1. RuRh in R-3m, (11-20) surface, 4.0 Å film: DFT-PBEsol surface formation energy 3.03 J m⁻²